DFT results

compound	symmetry	theory	mass density [g/cm3]	energy above the convex hull of competing phases [meV per atom]	cohesive energy per atom [eV atom⁻¹]	observed
CdAl2S4	P-3m1, trigonal	r2SCAN+rVV10	3.27	90	4.08	CdAl2S4 (I-4): density = 3.04 g/cm³ (direct experimental density, not x-ray)
MgGaP12ON21	P21/m	r2SCAN+rVV10	3.54	4	4.87	-